Compound	Symmetry	System	Functional	E_surf [J/m^2]
Cu4Co3	R3m	(11-20) facet, 6.2 Å slab	r²SCAN	2.1